DFT results

Calculations on an In atom (with a share of the trapped electrons; neighbours O at 2.13, 2.13, 2.15 and 2.53 Å; nearest metal In at 2.84 Å; 2.26 Å from the defect) at an O vacancy holding one H (charge -1; as H on metal; the missing O was bonded to 4 In; nearest metals In at 2.0 Å, In at 2.2 Å, In at 2.3 Å, In at 2.6 Å and Zn at 3.5 Å) in indium zinc oxide (amorphous, 2 In per 1 Zn) with DFT-r2SCAN (remark: such values missed their lab check, which had only other elements; a learned potential made the glass; it may ionize in a larger cell; metals trap two of the electrons, and in HSE06 such forms are almost never as stable as charge +1; the sign means little, as η is near 1) yield a nuclear quadrupole interaction constant C_Q(¹¹⁵In) of -181 MHz and a quadrupolar asymmetry of 0.94.
With LAK on r2SCAN geometries, we obtain for an In atom (with a share of the trapped electrons; neighbours O at 2.09, 2.11 and 2.15 Å; nearest metal In at 2.78 Å; 4.36 Å from the defect) at interstitial H (charge -1; as a hydroxyl; nearest metals Zn at 2.2 Å, In at 2.3 Å, In at 2.6 Å, In at 2.8 Å and In at 3.4 Å) in indium zinc oxide (amorphous, 5 In per 1 Zn) (remark: such values missed their lab check, which had only other elements; a learned potential made the glass; it may ionize in a larger cell; metals trap two of the electrons, and in HSE06 such forms are almost never as stable as charge +1; the sign means little, as η is near 1) a nuclear quadrupole interaction constant C_Q(¹¹⁵In) of 211 MHz and a quadrupolar asymmetry of 0.95.
With LAK on r2SCAN geometries, we obtain for an In atom (bonded to 6 O; to 5 O without the defect; 3.94 Å from the defect) at interstitial H (charge -1; as a hydroxyl; nearest metals In at 2.6 Å, In at 2.7 Å, In at 3.2 Å, In at 3.2 Å and In at 3.4 Å) in indium zinc oxide (amorphous, 1 In per 1 Zn) (remark: such values missed their lab check, which had only other elements; a learned potential made the glass; it may ionize in a larger cell; metals trap two of the electrons, and in HSE06 such forms are almost never as stable as charge +1) a nuclear quadrupole interaction constant C_Q(¹¹⁵In) of 116 MHz.
With DFT-r2SCAN, we obtain for an In atom (bonded to 6 O; to 5 O without the defect; 2.49 Å from the defect) at an O vacancy (charge +2; the missing O was bonded to 1 In and 2 Ga; nearest metals Ga at 2.1 Å, Ga at 2.4 Å, In at 2.5 Å, Ga at 3.6 Å and Ga at 3.6 Å) in indium gallium oxide (amorphous, 1 In per 5 Ga) (remark: such values missed their lab check, which had only other elements; a learned potential made the glass; includes a lasting rearrangement of the glass) a nuclear quadrupole interaction constant C_Q(¹¹⁵In) of -276 MHz and a quadrupolar asymmetry of 0.34.
With HSE06 on r2SCAN geometries, we obtain for an In atom (bonded to 4 O; to 5 O without the defect; 1.90 Å from the defect) at an O vacancy (charge 0; the missing O was bonded to 2 In and 1 Zn; nearest metals In at 1.7 Å, In at 1.9 Å, Zn at 2.0 Å, Zn at 2.9 Å and Ga at 3.6 Å) in amorphous oxide with a metal composition of In:Ga:Zn = 2:1:2 (remark: such values missed their lab check, which had only other elements; a learned potential made the glass) a nuclear quadrupole interaction constant C_Q(¹¹⁵In) of -200 MHz.
With LAK on r2SCAN geometries, we obtain for an In atom (bonded to 5 O; 3.72 Å from the defect) at an O vacancy holding one H (charge +1; as H on metal; the missing O was bonded to 3 In and 1 Ga; nearest metals Ga at 1.7 Å, In at 2.4 Å, In at 2.4 Å, In at 2.8 Å and Zn at 3.5 Å) in amorphous In-Ga-Zn oxide (In:Ga:Zn = 5:1:6) (remark: such values missed their lab check, which had only other elements; a learned potential made the glass) a nuclear quadrupole interaction constant C_Q(¹¹⁵In) of -157 MHz.
With LAK on r2SCAN geometries, we obtain for an In atom (bonded to 5 O; 2.83 Å from the defect) at an O vacancy holding two H (charge 0; as two H on metals; the missing O was bonded to 2 In and 2 Zn; nearest metals Zn at 2.1 Å, Zn at 2.1 Å, In at 2.2 Å, In at 2.8 Å and Zn at 3.2 Å) in indium zinc oxide (amorphous, 1 In per 5 Zn) (remark: such values missed their lab check, which had only other elements; a learned potential made the glass) a nuclear quadrupole interaction constant C_Q(¹¹⁵In) of 248 MHz.
Calculations on an In atom (bonded to 7 O; 3.67 Å from the defect) at interstitial H (charge -1; as H on metal; nearest metals In at 1.8 Å, In at 1.9 Å, Zn at 2.7 Å, Zn at 3.0 Å and In at 3.2 Å) in amorphous oxide with a metal composition of In:Ga:Zn = 2:1:1 with DFT-r2SCAN (remark: such values missed their lab check, which had only other elements; a learned potential made the glass; usually not the lowest form at this charge) yield a nuclear quadrupole interaction constant C_Q(¹¹⁵In) of 240 MHz and a quadrupolar asymmetry of 0.42.
Calculations on an In atom (neighbours O at 2.04, 2.15, 2.25, 2.25 and 2.44 Å; H at 1.77 Å; nearest metal Ga at 3.29 Å; 1.77 Å from the defect) at interstitial H (charge -1; as H on metal; nearest metals In at 1.8 Å, Ga at 2.5 Å, Ga at 2.8 Å, Ga at 2.9 Å and Ga at 3.0 Å) in amorphous In-Ga oxide (In:Ga = 2:1) with DFT-r2SCAN (remark: such values missed their lab check, which had only other elements; a learned potential made the glass; usually not the lowest form at this charge; includes a lasting rearrangement of the glass) yield a nuclear quadrupole interaction constant C_Q(¹¹⁵In) of -446 MHz and a quadrupolar asymmetry of 0.61.
Calculations on an In atom (bonded to 6 O at 2.07 to 2.26 Å) in amorphous oxide with a metal composition of In:Ga:Zn = 10:1:1 (sample 6, generated by quenching, no defect introduced) with HSE06 on r2SCAN geometries (remark: such values missed their lab check, which had only other elements; a learned potential made the glass) yield a nuclear quadrupole interaction constant C_Q(¹¹⁵In) of -94 MHz.
Calculations on an In atom (bonded to 6 O; 3.60 Å from the defect) at an O vacancy holding one H (charge -1; as H on metal; the missing O was bonded to 2 In and 2 Ga; nearest metals Ga at 1.7 Å, Ga at 1.9 Å, In at 2.9 Å, In at 3.4 Å and In at 3.4 Å) in amorphous oxide with a metal composition of In:Ga:Zn = 3:2:1 with DFT-r2SCAN (remark: such values missed their lab check, which had only other elements; a learned potential made the glass; it may ionize in a larger cell; metals trap two of the electrons, and in HSE06 such forms are almost never as stable as charge +1; includes a lasting rearrangement of the glass) yield a nuclear quadrupole interaction constant C_Q(¹¹⁵In) of -350 MHz and a quadrupolar asymmetry of 0.51.
Calculations on an In atom (bonded to 5 O; 3.77 Å from the defect) at interstitial H (charge +1; as a hydroxyl; nearest metals In at 2.4 Å, In at 2.6 Å, Ga at 2.8 Å, In at 2.8 Å and In at 3.0 Å) in amorphous In-Ga oxide (In:Ga = 3:1) with LAK on r2SCAN geometries (remark: such values missed their lab check, which had only other elements; a learned potential made the glass; includes a lasting rearrangement of the glass) yield a nuclear quadrupole interaction constant C_Q(¹¹⁵In) of 220 MHz.
Calculations on an In atom (neighbours O at 2.13, 2.16, 2.18, 2.19, 2.26 and 2.26 Å; nearest metal Zn at 2.86 Å; 2.67 Å from the defect) at interstitial H (charge +1; as a hydroxyl; nearest metals Ga at 2.6 Å, Zn at 2.6 Å, In at 2.7 Å, In at 2.7 Å and In at 2.7 Å) in amorphous In-Ga-Zn oxide (In:Ga:Zn = 2:3:1) with LAK on r2SCAN geometries (remark: such values missed their lab check, which had only other elements; a learned potential made the glass; the structure isn't a minimum in HSE06; includes a lasting rearrangement of the glass) yield a nuclear quadrupole interaction constant C_Q(¹¹⁵In) of 149 MHz and a quadrupolar asymmetry of 0.54.
With LAK on r2SCAN geometries, we obtain for an In atom (bonded to 5 O; 3.35 Å from the defect) at interstitial H (charge +1; as a hydroxyl; nearest metals Ga at 2.6 Å, In at 2.6 Å, In at 2.8 Å, In at 3.0 Å and In at 3.3 Å) in amorphous oxide with a metal composition of In:Ga:Zn = 4:1:1 (remark: such values missed their lab check, which had only other elements; a learned potential made the glass; the structure isn't a minimum in HSE06; includes a lasting rearrangement of the glass) a nuclear quadrupole interaction constant C_Q(¹¹⁵In) of -327 MHz.
Calculations on an In atom (bonded to 5 O and 1 H; to 5 O without the defect; 1.97 Å from the defect) at interstitial H (charge -1; as H on metal; nearest metals Zn at 1.8 Å, In at 2.0 Å, Zn at 2.6 Å, Ga at 2.8 Å and Ga at 2.9 Å) in amorphous oxide with a metal composition of In:Ga:Zn = 1:3:2 with DFT-r2SCAN (remark: such values missed their lab check, which had only other elements; a learned potential made the glass; usually not the lowest form at this charge) yield a nuclear quadrupole interaction constant C_Q(¹¹⁵In) of 173 MHz and a quadrupolar asymmetry of 0.59.
With DFT-r2SCAN, we obtain for an In atom (bonded to 6 O at 2.08 to 2.32 Å) (the 2nd highest in coupling of 3 such) in amorphous oxide with a metal composition of In:Ga:Zn = 3:1:1 (sample 5, generated by quenching, no defect introduced) (remark: such values missed their lab check, which had only other elements; a learned potential made the glass) a nuclear quadrupole interaction constant C_Q(¹¹⁵In) of -203 MHz and a quadrupolar asymmetry of 0.78.
Calculations on an In atom (bonded to 4 O; to 5 O without the defect; 3.29 Å from the defect) at an O vacancy with one H 2.1 Å away (charge -1; as H on metal; the missing O was bonded to 3 In; the metals nearest to the vacant site are In at 1.8 Å, In at 2.1 Å, In at 2.5 Å, In at 3.7 Å and In at 3.7 Å) in amorphous In-Ga-Zn oxide (In:Ga:Zn = 3:1:2) with LAK on r2SCAN geometries (remark: such values missed their lab check, which had only other elements; a learned potential made the glass; the structure isn't a minimum in HSE06; it may ionize in a larger cell; metals trap two of the electrons, and in HSE06 such forms are almost never as stable as charge +1) yield a nuclear quadrupole interaction constant C_Q(¹¹⁵In) of 280 MHz.
With DFT-r2SCAN, we obtain for an In atom (bonded to 6 O at 2.10 to 2.37 Å) in indium gallium oxide (amorphous, 1 In per 1 Ga) (sample 6, generated by quenching, no defect introduced) (remark: such values missed their lab check, which had only other elements; a learned potential made the glass) a nuclear quadrupole interaction constant C_Q(¹¹⁵In) of -189 MHz and a quadrupolar asymmetry of 0.35.
Calculations on an In atom (bonded to 6 O at 2.11 to 2.28 Å) in amorphous oxide with a metal composition of In:Ga:Zn = 1:4:1 (sample 8, generated by quenching, no defect introduced) with HSE06 on r2SCAN geometries (remark: such values missed their lab check, which had only other elements; a learned potential made the glass; the sign means little, as η is near 1) yield a nuclear quadrupole interaction constant C_Q(¹¹⁵In) of 161 MHz.
With HSE06 on r2SCAN geometries, we obtain for an In atom (neighbours O at 2.10, 2.14, 2.18, 2.27, 2.32 and 2.39 Å; nearest metal In at 3.15 Å; 2.4 Å from the defect) at interstitial H (charge +1; as a hydroxyl; nearest metals In at 2.4 Å, In at 2.7 Å, In at 2.8 Å, In at 2.9 Å and In at 3.7 Å) in amorphous In$_{2}$O$_{3}$ (a-In$_{2}$O$_{3}$) (remark: such values missed their lab check, which had only other elements; a learned potential made the glass) a nuclear quadrupole interaction constant C_Q(¹¹⁵In) of -223 MHz and a quadrupolar asymmetry of 0.43.
Calculations on an In atom (bonded to 6 O at 2.11 to 2.29 Å) (the lower in coupling of 2 such) in indium gallium oxide (amorphous, 1 In per 2 Ga) (sample 5, generated by quenching, no defect introduced) with DFT-r2SCAN (remark: such values missed their lab check, which had only other elements; a learned potential made the glass) yield a nuclear quadrupole interaction constant C_Q(¹¹⁵In) of -133 MHz and a quadrupolar asymmetry of 0.47.
Calculations on an In atom (bonded to 5 O; 3.07 Å from the defect) at an O vacancy holding one H (charge +1; as H on metal; the missing O was bonded to 1 In and 3 Zn; nearest metals Zn at 1.7 Å, Zn at 2.0 Å, Zn at 2.3 Å, In at 2.8 Å and In at 3.1 Å) in amorphous In-Zn oxide (In:Zn = 1:2) with DFT-r2SCAN (remark: such values missed their lab check, which had only other elements; a learned potential made the glass; includes a lasting rearrangement of the glass; the sign means little, as η is near 1) yield a nuclear quadrupole interaction constant C_Q(¹¹⁵In) of 141 MHz and a quadrupolar asymmetry of 0.90.
With HSE06 on r2SCAN geometries, we obtain for an In atom (with a share of the trapped electrons; neighbours O at 2.11, 2.19, 2.26 and 2.57 Å; nearest metal Zn at 2.57 Å; 1.8 Å from the defect) at an O vacancy holding one H (charge -1; as H on metal; the missing O was bonded to 1 In and 2 Zn; nearest metals Zn at 1.2 Å, In at 1.8 Å, Zn at 2.0 Å, Zn at 3.2 Å and Zn at 3.3 Å) in amorphous In-Ga-Zn oxide (In:Ga:Zn = 2:1:3) (remark: such values missed their lab check, which had only other elements; a learned potential made the glass; it may ionize in a larger cell; metals trap two of the electrons, and in HSE06 such forms are almost never as stable as charge +1) a nuclear quadrupole interaction constant C_Q(¹¹⁵In) of 454 MHz and a quadrupolar asymmetry of 0.80.
Calculations on an In atom (bonded to 5 O at 2.08 to 2.32 Å) (the higher in coupling of 2 such) in amorphous In-Ga-Zn oxide (In:Ga:Zn = 5:1:3) (defect-free, quenched sample 6) with DFT-r2SCAN (remark: such values missed their lab check, which had only other elements; a learned potential made the glass) yield a nuclear quadrupole interaction constant C_Q(¹¹⁵In) of 291 MHz and a quadrupolar asymmetry of 0.33.